AgF2H (R-3m, No. 166), neutral Ag monovacancy (V_Ag), simulation box of 52 atoms
functional: PBE0
remark: doubtful: the k-mesh, or the interpolation on it, may be too coarse
calculated largest energy gap near the Fermi level: 3.584 eV
calculated E_LUMO − E_HOMO: 0.932 eV

ordered AlSe0.75S0.25 (P3m1, No. 156), neutral Al monovacancy (V_Al) (site 1 of 4), simulation box of 32 atoms
functional: PBE+D3(BJ)
calculated largest energy gap near the Fermi level: 0.735 eV
calculated E_LUMO − E_HOMO: 0.000 eV

LaYO3 (P3m1), N substituting for O (site 7 of 9), 11.1% N
functional: revPBE
remark: doubtful: the moment doesn't fit the electron count, so bands are partly filled on this k-mesh
calculated largest energy gap near the Fermi level: 3.207 eV
calculated E_LUMO − E_HOMO: 0.000 eV

SnSi4C5 (P3m1), Ga substituting for Si (site 3 of 4), 8.33% Ga
functional: revPBE
calculated largest energy gap near the Fermi level: 1.387 eV
calculated E_LUMO − E_HOMO: 0.000 eV

ordered In0.4Ga0.6P0.6As0.4 (Cm, No. 8)
functional: PBE0@PBE
calculated largest energy gap near the Fermi level: 1.830 eV
calculated E_LUMO − E_HOMO: 1.830 eV

ordered Mg0.5Zn0.5O (R-3m, No. 166), Li at the Mg position (Li_Mg), 1 of 7 replaced
functional: DFT-PBE
remark: doubtful: the moment doesn't fit the electron count, so bands are partly filled on this k-mesh
calculated largest energy gap near the Fermi level: 2.872 eV
calculated E_LUMO − E_HOMO: 0.000 eV
experiment: Mg0.5Zn0.5O (alloy): band gap 4.5 eV (film)

WS2, neutral S vacancy in a sheet, 36-atom cell
functional: GFN1-xTB (tight binding)
calculated largest energy gap near the Fermi level: 1.431 eV
calculated E_LUMO − E_HOMO: 1.431 eV

ordered Hf0.5Ti0.5O2 (Pc, No. 7), neutral Ti-on-Hf antisite (Ti_Hf), simulation box of 24 atoms
functional: AM05
calculated largest energy gap near the Fermi level: 2.787 eV
calculated E_LUMO − E_HOMO: 2.787 eV
experiment: Hf0.5Ti0.5O2 (orthorhombic, Pbcn): optical gap 3.42 eV (film, annealed, indirect allowed transition, XPS Hf:Ti 0.38:0.62, optical absorption)